Simulation summary

At the HSE06 level, an O vacancy close to the SiO2/Si0.5Ge0.5(001) interface, with unstrained Si0.5Ge0.5 (3.1 Å into the amorphous SiO2 from interface 1, at a site bonded to 2 Si) (remark: one site in one model; one charge is only metastable; not converged with the cell's size; this method missed its lab check) shows a (+2/+1) charge transition level above the VBM of Si0.5Ge0.5 of -0.62 eV, a thermodynamic transition level (+2/+1), energy below the conduction band edge of Si0.5Ge0.5 of 1.55 eV, a defect level (+2/+1) above E_V of a-SiO2 of 3.64 eV, an E_CBM(a-SiO2) − ε(+2/+1) of 3.83 eV, a (+2/0) charge transition level above the VBM of Si0.5Ge0.5 of -1.62 eV and a thermodynamic transition level (+2/0), energy below the conduction band edge of Si0.5Ge0.5 of 2.54 eV.